Boltzmann equation in r2SCAN gives monoclinic LaGaSe2 (space group Pm) a relative coherence contribution to the lattice thermal conductivity at room temperature (BTE, r2SCAN) of 2.23 %, a ratio of maximum to minimum directional lattice thermal conductivity at room temperature from the Boltzmann transport equation with the r2SCAN functional of 1.26, a lowest directional κL at room temperature (r2SCAN, phonon BTE) of 2.85 W/mK, an average phonon linewidth-to-frequency ratio at room temperature from the Boltzmann transport equation with r2SCAN of 1.67 % and a lattice thermal conductivity (κxx + κyy + κzz)/3 at room temperature (r2SCAN, BTE) of 3.16 W/mK.

Boltzmann equation in r2SCAN+rVV10 predicts that tetragonal Cd4Te2SeS (space group I-42m) has a relative coherence contribution to the lattice thermal conductivity at room temperature (BTE, r2SCAN) of 2.98 %, a ratio of maximum to minimum directional lattice thermal conductivity at room temperature from the Boltzmann transport equation with the r2SCAN functional of 1.19, a lowest directional κL at room temperature (r2SCAN, phonon BTE) of 2.93 W/mK, an average phonon linewidth-to-frequency ratio at room temperature from the Boltzmann transport equation with r2SCAN of 2.79 % and a lattice thermal conductivity (κxx + κyy + κzz)/3 at room temperature (r2SCAN, BTE) of 3.31 W/mK.

Boltzmann equation in r2SCAN predicts that orthorhombic CaHfO3 (space group Pnma) has a relative coherence contribution to the lattice thermal conductivity at room temperature (BTE, r2SCAN) of 10.00 %, a ratio of maximum to minimum directional lattice thermal conductivity at room temperature from the Boltzmann transport equation with the r2SCAN functional of 1.17, a κ_lat along the lowest-conductivity axis (T = 300 K, r²SCAN) of 4.50 W/mK, an average phonon linewidth-to-frequency ratio at room temperature from the Boltzmann transport equation with r2SCAN of 2.30 % and a lattice thermal conductivity (κxx + κyy + κzz)/3 at room temperature (r2SCAN, BTE) of 4.93 W/mK.

Boltzmann equation in r2SCAN gives BaTe2O6 (space group Cmcm) a relative coherence contribution to the lattice thermal conductivity at room temperature (BTE, r2SCAN) of 19.00 %, a ratio of maximum to minimum directional lattice thermal conductivity at room temperature from the Boltzmann transport equation with the r2SCAN functional of 3.63, a lowest directional κL at room temperature (r2SCAN, phonon BTE) of 0.71 W/mK, an average phonon linewidth-to-frequency ratio at room temperature from the Boltzmann transport equation with r2SCAN of 3.55 % and an average κL (r2SCAN, 300 K) of 1.81 W/mK.

Boltzmann equation in r2SCAN+rVV10 predicts that orthorhombic CuPS (space group Pnma) has a relative coherence contribution to the lattice thermal conductivity at room temperature (BTE, r2SCAN) of 1.43 % and an average phonon linewidth-to-frequency ratio at room temperature from the Boltzmann transport equation with r2SCAN of 1.68 %.

Boltzmann equation in r2SCAN gives Pb3GeO5 (space group P21) a relative coherence contribution to the lattice thermal conductivity at room temperature (BTE, r2SCAN) of 33.63 %, a maximum-to-minimum directional phonon thermal conductivity ratio at room temperature from the r²SCAN functional of 1.29, a κ_lat along the lowest-conductivity axis (T = 300 K, r²SCAN) of 0.78 W/mK, an average frequency-normalised phonon broadening at room temperature at the r2SCAN level of 6.5 % and a lattice thermal conductivity (κxx + κyy + κzz)/3 at room temperature (r2SCAN, BTE) of 0.88 W/mK.

Boltzmann equation in r2SCAN predicts that monoclinic CaRuO4 (space group P2/c) has a relative coherence contribution to the lattice thermal conductivity at room temperature (BTE, r2SCAN) of 8.27 % and an average phonon linewidth-to-frequency ratio at room temperature from the Boltzmann transport equation with r2SCAN of 2.45 %.

Boltzmann equation in r2SCAN+rVV10 gives orthorhombic Cd4Se3S (space group Pmn2_1) a relative coherence contribution to the lattice thermal conductivity at room temperature (BTE, r2SCAN) of 3.07 %, a ratio of maximum to minimum directional lattice thermal conductivity at room temperature from the Boltzmann transport equation with the r2SCAN functional of 1.13, a lowest directional κL at room temperature (r2SCAN, phonon BTE) of 4.41 W/mK, an average phonon linewidth-to-frequency ratio at room temperature from the Boltzmann transport equation with r2SCAN of 2.54 % and a lattice thermal conductivity (κxx + κyy + κzz)/3 at room temperature (r2SCAN, BTE) of 4.67 W/mK.